Relaxed structures from a DFT study of Co(PF3)4 adsorbed on Co/Si-terminated CoSi(100) precovered with 5.1 P per nm²

They can include metastable forms and reference structures, such as a clean host or a free molecule. Learned potentials proposed many of the starting structures, and made any amorphous part.

A slab (Co65F12P12Si64), relaxed in rev-vdW-DF2 with the first 64 atoms held:
153
Lattice="12.4992 0 0 0 12.4992 0 0 0 27.5" pbc="T T F"
Co 0 2.219 6
Co 6.25 2.219 6
Co 3.125 5.344 6
Co 9.374 5.344 6
Co 0 8.469 6
Co 6.25 8.469 6
Co 3.125 11.594 6
Co 9.374 11.594 6
Si 0.983 0 6.055
Si 7.232 0 6.055
Si 4.107 3.125 6.055
Si 10.357 3.125 6.055
Si 0.983 6.25 6.055
Si 7.232 6.25 6.055
Si 4.107 9.374 6.055
Si 10.357 9.374 6.055
Si 4.687 0.58 6.874
Si 10.937 0.58 6.874
Co 2.468 1.562 6.929
Co 8.718 1.562 6.929
Si 1.562 3.704 6.874
Si 7.812 3.704 6.874
Co 5.593 4.687 6.929
Co 11.842 4.687 6.929
Si 4.687 6.829 6.874
Si 10.937 6.829 6.874
Co 2.468 7.812 6.929
Co 8.718 7.812 6.929
Si 1.562 9.954 6.874
Si 7.812 9.954 6.874
Co 5.593 10.937 6.929
Co 11.842 10.937 6.929
Co 4.687 2.468 8.21
Co 10.937 2.468 8.21
Co 1.562 5.593 8.21
Co 7.812 5.593 8.21
Co 4.687 8.718 8.21
Co 10.937 8.718 8.21
Co 1.562 11.842 8.21
Co 7.812 11.842 8.21
Si 0.58 1.562 8.264
Si 6.829 1.562 8.264
Si 3.704 4.687 8.264
Si 9.954 4.687 8.264
Si 0.58 7.812 8.264
Si 6.829 7.812 8.264
Si 3.704 10.937 8.264
Si 9.954 10.937 8.264
Co 5.344 0 9.138
Co 11.594 0 9.138
Si 3.125 0.983 9.084
Si 9.374 0.983 9.084
Co 2.219 3.125 9.138
Co 8.469 3.125 9.138
Si 0 4.107 9.084
Si 6.25 4.107 9.084
Co 5.344 6.25 9.138
Co 11.594 6.25 9.138
Si 3.125 7.232 9.084
Si 9.374 7.232 9.084
Co 2.219 9.374 9.138
Co 8.469 9.374 9.138
Si 0 10.357 9.084
Si 6.25 10.357 9.084
Co 0.012 2.219 10.407
Co 6.254 2.205 10.416
Co 3.128 5.332 10.419
Co 9.383 5.329 10.415
Co 0.008 8.45 10.419
Co 6.255 8.453 10.415
Co 3.115 11.591 10.426
Co 9.379 11.575 10.415
Si 0.981 0.024 10.499
Si 4.115 3.111 10.47
Si 10.372 3.11 10.457
Si 0.995 6.232 10.474
Si 7.25 6.239 10.461
Si 4.119 9.365 10.461
Si 10.375 9.355 10.461
Si 7.245 12.487 10.461
Si 4.646 0.574 11.323
Si 10.9 0.572 11.322
Co 8.722 1.563 11.303
Si 7.782 3.695 11.321
Co 5.619 4.688 11.302
Co 11.866 4.675 11.31
Si 4.653 6.825 11.315
Si 10.907 6.809 11.325
Co 2.477 7.819 11.314
Co 8.735 7.812 11.312
Si 7.777 9.944 11.32
Si 1.525 9.96 11.327
Co 5.606 10.938 11.304
Co 11.864 10.934 11.298
Co 2.447 1.581 11.357
Si 1.533 3.69 11.351
Co 4.723 2.477 12.617
Co 10.972 2.495 12.577
Si 3.752 4.616 12.63
Co 1.565 5.587 12.637
Co 7.838 5.603 12.618
Co 4.713 8.733 12.613
Co 10.967 8.716 12.619
Si 9.983 10.832 12.628
Si 3.728 10.853 12.638
Co 7.829 11.853 12.62
Si 6.864 1.472 12.664
Si 9.994 4.595 12.657
Si 0.605 7.705 12.673
Si 6.861 7.729 12.654
Co 1.562 11.891 12.652
Si 0.558 1.554 12.895
Co 11.409 0.019 13.495
Co 5.208 0.051 13.502
Co 8.364 3.174 13.499
Co 5.209 6.318 13.498
Co 11.462 6.261 13.491
Co 2.1 9.441 13.505
Co 8.352 9.436 13.505
Si 3.119 1.163 13.591
Si 9.381 1.19 13.592
Co 2.203 3.182 13.585
Si 12.457 4.208 13.641
Si 6.226 4.331 13.584
Si 3.096 7.438 13.565
Si 9.356 7.437 13.587
Si 6.217 10.563 13.58
Si 12.464 10.556 13.572
P 3.054 5.451 14.63
P 9.258 5.462 14.643
P 3.018 11.661 14.642
P 9.257 11.671 14.621
P 6.217 2.379 14.661
P 6.175 8.602 14.656
P 12.43 8.613 14.665
P 0.598 2.639 15.154
F 0.536 5.771 16.56
F 3.678 1.388 16.724
F 0.118 12.268 16.696
F 10.716 1.199 16.894
F 3.906 3.731 17.043
F 10.977 4.719 17.142
P 12.168 1.053 17.507
P 2.976 2.551 17.538
P 0.011 4.624 17.516
Co 0.901 2.747 17.655
F 11.742 0.298 18.834
F 12.441 5.509 18.831
F 3.738 2.288 18.906
P 0.884 2.75 19.753
F 1.384 1.477 20.528
F 12.004 2.938 20.49
F 1.711 3.835 20.535

A slab (Co65F12P12Si64), relaxed in rev-vdW-DF2 with the first 64 atoms held:
153
Lattice="12.4992 0 0 0 12.4992 0 0 0 27.5" pbc="T T F"
Co 0 2.219 6
Co 6.25 2.219 6
Co 3.125 5.344 6
Co 9.374 5.344 6
Co 0 8.469 6
Co 6.25 8.469 6
Co 3.125 11.594 6
Co 9.374 11.594 6
Si 0.983 0 6.055
Si 7.232 0 6.055
Si 4.107 3.125 6.055
Si 10.357 3.125 6.055
Si 0.983 6.25 6.055
Si 7.232 6.25 6.055
Si 4.107 9.374 6.055
Si 10.357 9.374 6.055
Si 4.687 0.58 6.874
Si 10.937 0.58 6.874
Co 2.468 1.562 6.929
Co 8.718 1.562 6.929
Si 1.562 3.704 6.874
Si 7.812 3.704 6.874
Co 5.593 4.687 6.929
Co 11.842 4.687 6.929
Si 4.687 6.829 6.874
Si 10.937 6.829 6.874
Co 2.468 7.812 6.929
Co 8.718 7.812 6.929
Si 1.562 9.954 6.874
Si 7.812 9.954 6.874
Co 5.593 10.937 6.929
Co 11.842 10.937 6.929
Co 4.687 2.468 8.21
Co 10.937 2.468 8.21
Co 1.562 5.593 8.21
Co 7.812 5.593 8.21
Co 4.687 8.718 8.21
Co 10.937 8.718 8.21
Co 1.562 11.842 8.21
Co 7.812 11.842 8.21
Si 0.58 1.562 8.264
Si 6.829 1.562 8.264
Si 3.704 4.687 8.264
Si 9.954 4.687 8.264
Si 0.58 7.812 8.264
Si 6.829 7.812 8.264
Si 3.704 10.937 8.264
Si 9.954 10.937 8.264
Co 5.344 0 9.138
Co 11.594 0 9.138
Si 3.125 0.983 9.084
Si 9.374 0.983 9.084
Co 2.219 3.125 9.138
Co 8.469 3.125 9.138
Si 0 4.107 9.084
Si 6.25 4.107 9.084
Co 5.344 6.25 9.138
Co 11.594 6.25 9.138
Si 3.125 7.232 9.084
Si 9.374 7.232 9.084
Co 2.219 9.374 9.138
Co 8.469 9.374 9.138
Si 0 10.357 9.084
Si 6.25 10.357 9.084
Co 0.012 2.219 10.407
Co 6.254 2.205 10.416
Co 3.128 5.332 10.419
Co 9.383 5.329 10.415
Co 0.008 8.45 10.419
Co 6.255 8.453 10.415
Co 3.115 11.591 10.425
Co 9.379 11.575 10.415
Si 0.981 0.024 10.498
Si 4.115 3.112 10.47
Si 10.371 3.11 10.456
Si 0.995 6.232 10.474
Si 7.25 6.239 10.462
Si 4.119 9.366 10.461
Si 10.375 9.355 10.46
Si 7.244 12.487 10.461
Si 4.645 0.575 11.322
Si 10.9 0.571 11.322
Co 8.721 1.563 11.303
Si 7.782 3.695 11.321
Co 5.618 4.689 11.302
Co 11.866 4.675 11.31
Si 4.654 6.826 11.315
Si 10.908 6.809 11.325
Co 2.476 7.82 11.314
Co 8.736 7.812 11.312
Si 7.776 9.944 11.32
Si 1.525 9.96 11.327
Co 5.606 10.938 11.304
Co 11.864 10.934 11.298
Co 2.447 1.58 11.356
Si 1.533 3.689 11.352
Co 4.723 2.478 12.618
Co 10.971 2.495 12.577
Si 3.751 4.617 12.632
Co 1.565 5.587 12.637
Co 7.838 5.603 12.619
Co 4.714 8.734 12.612
Co 10.967 8.715 12.619
Si 9.983 10.832 12.627
Si 3.728 10.854 12.637
Co 7.829 11.853 12.62
Si 6.863 1.472 12.663
Si 9.994 4.595 12.657
Si 0.606 7.704 12.674
Si 6.862 7.729 12.654
Co 1.561 11.892 12.652
Si 0.556 1.554 12.895
Co 11.408 0.018 13.495
Co 5.207 0.052 13.503
Co 8.364 3.174 13.499
Co 5.209 6.32 13.498
Co 11.463 6.26 13.491
Co 2.101 9.443 13.505
Co 8.352 9.436 13.505
Si 3.119 1.162 13.59
Si 9.38 1.189 13.593
Co 2.201 3.18 13.584
Si 12.458 4.206 13.641
Si 6.226 4.331 13.584
Si 3.097 7.441 13.564
Si 9.357 7.437 13.588
Si 6.217 10.563 13.58
Si 12.463 10.557 13.571
P 3.054 5.458 14.631
P 9.26 5.462 14.644
P 3.014 11.659 14.642
P 9.257 11.669 14.621
P 6.218 2.378 14.661
P 6.175 8.602 14.656
P 12.431 8.613 14.665
P 0.603 2.639 15.156
F 0.545 5.777 16.555
F 0.099 12.273 16.704
F 3.652 1.297 16.803
F 10.708 1.22 16.885
F 3.924 3.653 16.954
F 10.985 4.73 17.146
P 12.155 1.066 17.506
P 2.977 2.528 17.537
P 0.02 4.632 17.514
Co 0.903 2.749 17.653
F 11.717 0.322 18.835
F 12.457 5.517 18.828
F 3.745 2.35 18.916
P 0.883 2.751 19.752
F 1.384 1.478 20.526
F 12.001 2.934 20.486
F 1.706 3.837 20.537

A slab (Co65F12P12Si64), relaxed in rev-vdW-DF2 with the first 64 atoms held:
153
Lattice="12.4992 0 0 0 12.4992 0 0 0 27.5" pbc="T T F"
Co 0 2.219 6
Co 6.25 2.219 6
Co 3.125 5.344 6
Co 9.374 5.344 6
Co 0 8.469 6
Co 6.25 8.469 6
Co 3.125 11.594 6
Co 9.374 11.594 6
Si 0.983 0 6.055
Si 7.232 0 6.055
Si 4.107 3.125 6.055
Si 10.357 3.125 6.055
Si 0.983 6.25 6.055
Si 7.232 6.25 6.055
Si 4.107 9.374 6.055
Si 10.357 9.374 6.055
Si 4.687 0.58 6.874
Si 10.937 0.58 6.874
Co 2.468 1.562 6.929
Co 8.718 1.562 6.929
Si 1.562 3.704 6.874
Si 7.812 3.704 6.874
Co 5.593 4.687 6.929
Co 11.842 4.687 6.929
Si 4.687 6.829 6.874
Si 10.937 6.829 6.874
Co 2.468 7.812 6.929
Co 8.718 7.812 6.929
Si 1.562 9.954 6.874
Si 7.812 9.954 6.874
Co 5.593 10.937 6.929
Co 11.842 10.937 6.929
Co 4.687 2.468 8.21
Co 10.937 2.468 8.21
Co 1.562 5.593 8.21
Co 7.812 5.593 8.21
Co 4.687 8.718 8.21
Co 10.937 8.718 8.21
Co 1.562 11.842 8.21
Co 7.812 11.842 8.21
Si 0.58 1.562 8.264
Si 6.829 1.562 8.264
Si 3.704 4.687 8.264
Si 9.954 4.687 8.264
Si 0.58 7.812 8.264
Si 6.829 7.812 8.264
Si 3.704 10.937 8.264
Si 9.954 10.937 8.264
Co 5.344 0 9.138
Co 11.594 0 9.138
Si 3.125 0.983 9.084
Si 9.374 0.983 9.084
Co 2.219 3.125 9.138
Co 8.469 3.125 9.138
Si 0 4.107 9.084
Si 6.25 4.107 9.084
Co 5.344 6.25 9.138
Co 11.594 6.25 9.138
Si 3.125 7.232 9.084
Si 9.374 7.232 9.084
Co 2.219 9.374 9.138
Co 8.469 9.374 9.138
Si 0 10.357 9.084
Si 6.25 10.357 9.084
Co 0.006 2.205 10.416
Co 6.253 2.208 10.42
Co 3.133 5.327 10.42
Co 9.38 5.327 10.416
Co 0.005 8.449 10.414
Co 6.241 8.466 10.425
Co 3.137 11.593 10.408
Co 9.378 11.58 10.415
Si 4.12 3.109 10.473
Si 10.374 3.114 10.466
Si 1 6.231 10.462
Si 7.244 6.239 10.462
Si 4.108 9.399 10.497
Si 10.369 9.36 10.458
Si 0.996 12.484 10.454
Si 7.24 12.487 10.47
Si 4.659 0.567 11.349
Si 10.904 0.571 11.32
Co 2.49 1.549 11.306
Co 8.742 1.564 11.305
Si 1.531 3.688 11.322
Si 7.778 3.7 11.318
Co 5.602 4.695 11.315
Co 11.86 4.687 11.316
Si 4.651 6.836 11.328
Si 10.902 6.819 11.321
Co 2.491 7.811 11.299
Co 8.732 7.813 11.305
Si 1.525 9.945 11.32
Si 7.77 9.949 11.322
Co 11.845 10.936 11.297
Co 5.573 10.956 11.354
Si 6.874 1.492 12.638
Co 4.692 2.467 12.635
Co 10.963 2.476 12.628
Co 1.596 5.595 12.621
Co 7.838 5.607 12.616
Si 0.611 7.709 12.629
Si 6.855 7.73 12.637
Co 10.954 8.729 12.617
Co 4.693 8.771 12.65
Co 1.595 11.867 12.574
Co 7.847 11.853 12.616
Si 0.613 1.467 12.653
Si 3.729 4.584 12.676
Si 9.986 4.602 12.66
Si 9.987 10.847 12.655
Si 3.684 10.927 12.886
Co 11.485 0.042 13.493
Co 2.082 3.135 13.473
Co 8.332 3.19 13.505
Co 5.232 6.317 13.503
Co 11.479 6.315 13.507
Co 2.034 9.401 13.495
Co 8.336 9.43 13.504
Co 5.319 0.056 13.582
Si 3.079 1.09 13.611
Si 9.349 1.2 13.588
Si 6.22 4.312 13.57
Si 12.484 4.316 13.592
Si 3.095 7.448 13.573
Si 9.343 7.441 13.581
Si 6.244 10.541 13.592
Si -0.001 10.557 13.581
P 6.174 2.326 14.642
P 12.409 2.341 14.65
P 6.15 8.541 14.642
P 12.375 8.541 14.62
P 3.076 5.517 14.667
P 9.301 5.481 14.659
P 9.346 11.74 14.657
P 3.673 12.039 15.134
F 2.992 2.682 16.324
F 6.897 12.365 16.643
F 0.92 11.308 16.682
F 2.491 9.514 16.802
F 6.192 10.179 17.272
P 2.244 10.931 17.465
P 3.564 1.872 17.558
P 5.819 11.686 17.577
Co 3.829 12.303 17.642
F 4.83 2.784 17.822
F 2.624 2.528 18.653
F 1.544 10.396 18.783
F 6.649 11.812 18.924
P 3.755 12.3 19.738
F 2.396 0.122 20.459
F 4.676 0.793 20.542
F 4.114 10.975 20.507

A slab (Co64P8Si64), relaxed in rev-vdW-DF2 with the first 64 atoms held:
136
Lattice="12.4992 0 0 0 12.4992 0 0 0 27.5" pbc="T T F"
Co 0 2.219 6
Co 6.25 2.219 6
Co 3.125 5.344 6
Co 9.374 5.344 6
Co 0 8.469 6
Co 6.25 8.469 6
Co 3.125 11.594 6
Co 9.374 11.594 6
Si 0.983 0 6.055
Si 7.232 0 6.055
Si 4.107 3.125 6.055
Si 10.357 3.125 6.055
Si 0.983 6.25 6.055
Si 7.232 6.25 6.055
Si 4.107 9.374 6.055
Si 10.357 9.374 6.055
Si 4.687 0.58 6.874
Si 10.937 0.58 6.874
Co 2.468 1.562 6.929
Co 8.718 1.562 6.929
Si 1.562 3.704 6.874
Si 7.812 3.704 6.874
Co 5.593 4.687 6.929
Co 11.842 4.687 6.929
Si 4.687 6.829 6.874
Si 10.937 6.829 6.874
Co 2.468 7.812 6.929
Co 8.718 7.812 6.929
Si 1.562 9.954 6.874
Si 7.812 9.954 6.874
Co 5.593 10.937 6.929
Co 11.842 10.937 6.929
Co 4.687 2.468 8.21
Co 10.937 2.468 8.21
Co 1.562 5.593 8.21
Co 7.812 5.593 8.21
Co 4.687 8.718 8.21
Co 10.937 8.718 8.21
Co 1.562 11.842 8.21
Co 7.812 11.842 8.21
Si 0.58 1.562 8.264
Si 6.829 1.562 8.264
Si 3.704 4.687 8.264
Si 9.954 4.687 8.264
Si 0.58 7.812 8.264
Si 6.829 7.812 8.264
Si 3.704 10.937 8.264
Si 9.954 10.937 8.264
Co 5.344 0 9.138
Co 11.594 0 9.138
Si 3.125 0.983 9.084
Si 9.374 0.983 9.084
Co 2.219 3.125 9.138
Co 8.469 3.125 9.138
Si 0 4.107 9.084
Si 6.25 4.107 9.084
Co 5.344 6.25 9.138
Co 11.594 6.25 9.138
Si 3.125 7.232 9.084
Si 9.374 7.232 9.084
Co 2.219 9.374 9.138
Co 8.469 9.374 9.138
Si 0 10.357 9.084
Si 6.25 10.357 9.084
Co 0.002 2.205 10.418
Co 6.252 2.204 10.418
Co 3.127 5.329 10.418
Co 9.377 5.329 10.418
Co 0.002 8.454 10.418
Co 6.252 8.454 10.418
Co 3.127 11.579 10.418
Co 9.377 11.579 10.418
Si 4.12 3.115 10.466
Si 10.37 3.115 10.466
Si 0.995 6.24 10.466
Si 7.245 6.24 10.466
Si 4.12 9.364 10.466
Si 10.37 9.364 10.466
Si 0.995 12.489 10.466
Si 7.245 12.489 10.466
Si 4.649 0.574 11.323
Si 10.899 0.574 11.323
Co 2.481 1.565 11.31
Co 8.73 1.565 11.31
Si 1.524 3.699 11.323
Si 7.774 3.699 11.323
Co 5.605 4.689 11.31
Co 11.855 4.69 11.31
Si 4.649 6.823 11.323
Si 10.899 6.823 11.323
Co 2.48 7.814 11.31
Co 8.73 7.814 11.31
Si 1.524 9.948 11.323
Si 7.774 9.948 11.323
Co 5.605 10.939 11.31
Co 11.855 10.939 11.31
Co 4.708 2.485 12.626
Co 10.958 2.485 12.626
Co 1.584 5.61 12.625
Co 7.833 5.61 12.626
Co 4.708 8.734 12.625
Co 10.958 8.735 12.626
Co 1.584 11.859 12.626
Co 7.833 11.859 12.626
Si 0.604 1.479 12.658
Si 6.853 1.479 12.659
Si 3.728 4.604 12.659
Si 9.978 4.604 12.659
Si 0.604 7.729 12.659
Si 6.853 7.728 12.658
Si 3.729 10.853 12.659
Si 9.978 10.854 12.659
Co 5.206 0.06 13.504
Co 11.455 0.061 13.505
Co 2.08 3.186 13.504
Co 8.33 3.185 13.504
Co 5.205 6.31 13.505
Co 11.455 6.31 13.505
Co 2.08 9.435 13.505
Co 8.33 9.435 13.504
Si 3.092 1.2 13.587
Si 9.342 1.2 13.588
Si 6.217 4.325 13.587
Si 12.467 4.325 13.588
Si 3.092 7.45 13.588
Si 9.342 7.45 13.588
Si 6.217 10.574 13.588
Si 12.467 10.574 13.587
P 6.17 2.36 14.66
P 12.42 2.359 14.659
P 3.045 5.485 14.659
P 9.294 5.485 14.659
P 6.17 8.609 14.659
P 12.419 8.61 14.659
P 3.045 11.735 14.659
P 9.295 11.735 14.66
